Q: What does rev-vdW-DF2 give for the reaction Ru(Me-amd)(CO)* → Ru(CO)* + Me-amd* on Ru(10-15) (Me-amd: N,N'-dimethylacetamidinate)?
A: The breaking Ru-N bond distance at the TS is 2.63 Å, the magnitude of the TS imaginary frequency with the slab atoms held fixed is 175 1/cm, the net adsorbate charge at the transition state from Bader analysis is -0.68 e and the ZPE correction to E_a,fwd is -0.05 eV.